Within DFT (r2SCAN), cubic MgPd$_{2}$Sn (Fm-3m) is found to have a density of states within about 0.2 eV of the Fermi energy of 0.332 states/eV per atom and a ⟨v$_{F}$⟩ of 10.32 10⁵ m/s.